the first intermediate in H$_{3}$PO$_{4}$-induced Sn–O bond rupture in water for a Sn(OH)$_{3}$–OSn(OH)$_{3}$ cluster representing SnO$_{2}$ (2 further explicit waters, etchant at 1 mol/L, a path on which the metal first binds the new group; at this point: with the bond whole and a new group other than water on the metal) was studied in ωB97M-V/SMD//B3LYP-D4, where its bond order (Wiberg) of the Sn–O linkage to the departing fragment equals 0.39, its intrinsic atomic orbital partial charge on the central tin atom equals 2.00 e and its q$_{IAO}$(leaving O) equals -0.84 e.

the third transition state in the aqueous cleavage of the Sn-O bond of Sn(OH)3-OSn(OH)2CH3 (a cluster model of a tin-oxo resist) by HF2⁻ (3 further explicit waters, etchant at 1 mol/L, a path on which the metal first binds the new group; at this point: Sn-O breaks) was studied in ωB97M-V/SMD//B3LYP-D4, where its bond order (Wiberg) of the Sn–O linkage to the departing fragment equals 0.06, its intrinsic atomic orbital partial charge on the central tin atom equals 2.00 e and its q$_{IAO}$(leaving O) equals -0.89 e.

the first transition state in the aqueous cleavage of the Sn-O bond of Sn(CH3)2(OH)-OSn(OH)2CH3 (a cluster model of a tin-oxo resist) by H3PO4 (3 further explicit waters, etchant at 1 mol/L, a path on which the metal first binds the new group; at this point: Sn-O forms and Sn-O breaks) was studied in ωB97M-V/SMD//B3LYP-D4, where its bond order (Wiberg) of the Sn–O linkage to the departing fragment equals 0.40, its intrinsic atomic orbital partial charge on the central tin atom equals 1.72 e, its q$_{IAO}$(leaving O) equals -0.84 e and its bond order (Wiberg) of the nascent Sn–O bond equals 0.14.